Computed values

crystal, space group, case, theory, result
4H-SiC, P63mc, "Mo on Si's site, 4H polytype, charge -1, spin 3/2, on the quasi-cubic site of Si, about Cs symmetry, nucleus: Si with 4 C at 1.85 to 1.92 Å, 3.12 Å from the atom with the most spin", HSE06, N↑ − N↓ in the atom's Voronoi cell 0.055 electrons; PAW-sphere s spin population of the atom 0.005 electrons; atomic p spin population ρp (PAW sphere) 0.009 electrons; Nd↑ − Nd↓ in the atom's PAW sphere 0.008 electrons
monoclinic HfO2, P21/c, "W on Hf's site next to Zr on Hf's site, charge +1, spin 1/2, about C1 symmetry, nucleus: Hf with 7 O at 2.04 to 2.28 Å, 3.41 Å from the atom with the most spin", DD-PBE0 on HSE06 geometries, N↑ − N↓ in the atom's Voronoi cell 0.006 electrons